Simulation summary

crystal & space group & system & method & remark & result \\
\hline
CuZn2P2O8 & P-1 & - & DFT-PBEsol & - & magnetization M 0.08 μ_B/atom \\
tetradymite-type Sb2SeTe2 & - & silicon substituting for antimony (Si_Sb), substituted fraction x = 1/14 & DFT (LDA) & doubtful: it includes the strain energy of another functional's geometry & substitution energy E_sub 0.77 eV \\